compound, symmetry, system, theory, remark, result
Al3As2Sb, Imm2, "(010)-plane biaxial strain: +4.5%, cell clamped out of plane", SCAN+rVV10, -, calculated minimum direct band gap 1.206 eV
GeNb3C3Sn, Amm2, -, PET-MAD-S 1.6 (machine-learned potential), -, lowest ω_opt(Γ) (< 0 if imaginary) 55.49 cm-1
InLaF6, R-3, -, SevenNet-l3i5 (machine-learned potential), -, B_0 34 GPa
TaIrCoAl, R3m, -, r²SCAN+rVV10, -, conduction-band effective mass 0.30 m₀
PdYP, P6_3/mmc, "biaxial ε_∥ = +1%, (0001) plane", DFT-HSE06, "doubtful: the k-mesh, or the interpolation on it, may be too coarse", mean density of states in a window of roughly ±0.2 eV centred on E_F 0.261 states/eV per atom
MgHg2Se2Te, Cmc21, -, DFT-PBEsol, -, B_0 45 GPa
GaRh2Ta, P4/mmm, -, DFT-HSE06, -, calculated VBM–CBM gap 0.0 eV
BaSiP2O8, C2/m, -, GW (G0W0@HSE06), -, calculated VBM–CBM gap 8.7 eV
La2BCl, R-3m, -, MACE-MPA-0 (machine-learned potential), -, formation energy -0.9 eV/atom
HfTa3C4, Pmmm, in the Ta3TiC4 lattice, DFT-r2SCAN, -, dimensionless electron–phonon coupling λ_el-ph 0.708; electronic mean free path ℓ at 300 K 5.324 nm
SrZnSi, P63/mmc, -, DFT-r2SCAN, -, ρ × λ parallel to the c axis 175.4 10⁻¹⁶ Ω m²
CaSr2Te3, P-3m1, -, DFT-PBEsol, -, cell volume per atom 34 Å³/atom